## a-SiO<sub>2</sub> (4.1 OH/nm²), PH3 adsorbed, 1.45 nm² cell
HSE06-D3(BJ)//r2SCAN+rVV10 results
remark: not checked against measurements; one patch of a glass that a learned potential made; the slab has a lower form
molecular adsorption energy, E(surface + molecule) − E(surface) − E(molecule): -0.56 eV